V_O in amorphous In-Ga-Zn-O (In:Ga:Zn = 3:1:1 at. ratio), independent structural model 7 with 168 atoms
functional: HSE06
remark: a learned potential made the glass; not checked against measurements; the RPA puts such levels lower in energy
transition level below conduction band (+2/0, between each charge's most stable site): -0.37 eV

amorphous HfO2, reaction Hf-O + NH3 → Hf-NH2 + H-O of one molecule with one Hf-O bond, at one 3.55 Å bond picked for a low transition state, with the attacked Hf bonded to 6 O, and the leaving O to 3 Hf at angles of 85°, 95° and 126° to the bond
functional: PBE0-D3(BJ) on r²SCAN+rVV10 geometries
remark: barely checked against measurements; a learned potential made the glass; other bonds change too; probably about 0.2 eV too low, to judge by coupled cluster on molecules; the search is unsure in glasses with a metal; the attacked bond doesn't fully break
activation barrier (from the molecule's lowest state beside the bond): 0.37 eV

gaseous Ti(OMe)3(SMe)⁻, doublet, anion of: (methanethiolato)trimethoxotitanium
functional: ωB97X-D3(BJ)
shortest Ti-O distance (center to ligand): 1.885 Å
longest Ti-O distance (center to ligand): 1.914 Å
Ti-S distance: 2.388 Å
smallest O-Ti-O angle: 111 degrees
largest O-Ti-O angle: 117 degrees
smallest O-Ti-S angle: 104 degrees

Cu (111), bare, reaction [C4H9S]* + MoCl5 → Cl* + [C4H9S]MoCl4 at a full inhibitor layer of butanethiol (bound by BuSH → C4H9S* + ½ H2; 6.1 per nm²), cell footprint 1.48 nm², gas pressure set to 10 Pa
functional: transition-state theory on optB88-vdW//r²SCAN+rVV10
remark: not checked against measurements; a higher saddle may lie on the way; an inhibitor lifts off the surface, over an unknown barrier; from a constrained structure, not a true saddle; includes a rearrangement of the surface; the top may be a constrained point on the way into the layer; with estimated vibrations
log10 of the reaction probability per collision (400 °C): -15.0

a-TiO$_2$ with an OH site density of 4.1 sites/nm², H2 adsorbed on a full inhibitor layer of 3-hexyne (bound by hexyne + H* → C6H11*; 2.7 per nm²), cell footprint 1.46 nm², gas pressure set to 10 Pa
functional: transition-state theory on rev-vdW-DF2//r²SCAN+rVV10
remark: r2SCAN+rVV10 missed its lab check on layers' densities and losses; one patch of a glass that a learned potential made
log10 of the equilibrium fractional coverage by the intact molecule, ignoring reactions (250 °C): -7.7

single rhodium adatom on suspended monolayer TiS$_2$ (1T polytype) without defects
functional: r²SCAN+rVV10
remark: this method missed its lab check
binding energy (at its deepest site, against the free atom, positive if bound): 4.60 eV
energy relative to the free atom (at the transition state for passing through): -2.91 eV
energy relative to bulk Rh (at its deepest site): 1.19 eV
energy relative to bulk Rh (at the transition state for passing through): 2.88 eV

h-boron nitride (P6$_3$/mmc), interstitial H atom, at the measured lattice, charge 0, spin 1/2, about C3v symmetry, nucleus: B with 3 N at 1.44 to 1.45 Å, 2.43 Å from the atom with the most spin, mean of 3 alike
functional: HSE06
remark: this charge is never the stable one
quadrupole coupling eQVzz/h of ¹¹B: 3.72 MHz
field-gradient asymmetry η: 0.07
net spin on the atom (in its Voronoi cell): 0.003 electrons
net p spin on the atom (in its PAW sphere): 0.001 electrons

gaseous Fe(CO)4(PH3), name: tetracarbonyl(phosphine)iron
functional: PBE0-D3(BJ)//ωB97X-D3(BJ)
remark: not checked against measurements; the double hybrid and the other functionals disagree
vertical ionization energy: 7.91 eV
adiabatic ionization energy: 7.07 eV
adiabatic electron affinity (the anion is in loosely held pieces): 1.03 eV

the transition state of the gas-phase abstraction RhCl3 + SiCl3 → RhCl2 + SiCl4, doublet path
functional: ωB97X-D3(BJ)
Rh-Cl distance (breaking bond): 2.19 Å
Rh-Cl Mayer bond order (breaking bond): 1.03
Si-Cl distance (forming bond): 3.20 Å
Si-Cl Mayer bond order (forming bond): 0.06

gas-phase dissociative electron attachment e⁻ + AlCl2(OiPr) → AlCl2 + OiPr⁻
functional: PBE0-D3(BJ)//ωB97X-D3(BJ)
remark: not checked against measurements
thermochemical threshold energy at 0 K: 3.00 eV

the aqueous equilibrium [Ca(H2O)8]²⁺ + C6H4O2²⁻ ⇌ [Ca(C6H4O2)(H2O)6] + 2 H2O, ligand, in any protonation state: catecholate
functional: r²SCAN-D4/SMD//B3LYP-D4 with 12 explicit outer waters
remark: the same calculation in ωB97M-V/SMD missed its lab check; the method's mean absolute error on like measurements is 1.9 log units
log10 of the binding constant at 25 °C: 6.4

C (Fd-3m), vacancy of C next to interstitial H, charge -2, spin 1/2, about Cs symmetry, nucleus: C with 4 C at 1.48 to 1.55 Å, 1.48 Å from the atom with the most spin, mean of 2 alike, the higher in isotropic coupling's size of 2 such
functional: r²SCAN on HSE06 geometries
remark: in a test radical the isotropic part was over 25% off the all-electron value
isotropic ¹³C hyperfine coupling a: -15.6 MHz
axial ¹³C hyperfine coupling b (A∥ = a + 2b): 0.84 MHz